DFT results

clean, atomically smooth (211) surface of body-centered cubic molybdenum, in-plane cell area 146 Å²
functional: r2SCAN + Boltzmann transport
remark: this method missed its lab check
degree of diffuse electron scattering, 1 - p (0 when purely specular): 0.383
surface-scattering contribution to the resistivity–thickness product per surface, thick-film limit, averaged over current directions: 4.39 μΩ cm nm
surface-scattering contribution to the resistivity–thickness product per surface, thick-film limit, current along [1-1-1]: 3.55 μΩ cm nm
surface-scattering contribution to the resistivity–thickness product per surface, thick-film limit, current along [01-1]: 5.24 μΩ cm nm
complement of the specularity parameter, 1 - p, before structural relaxation (0 for specular scattering): 0.416
surface-scattering contribution to the resistivity–thickness product per surface, thick-film limit, for fully diffuse scattering (p = 0): 11.47 μΩ cm nm

SiBr4 adsorbed on bare anatase TiO2(101), coverage 0.86 per nm², intact
functional: ωB97M-V//r2SCAN+rVV10
remark: not checked against measurements; at best metastable, as a reacted form is lower in r2SCAN+rVV10
E_ad (negative values indicate attraction to the surface): -1.11 eV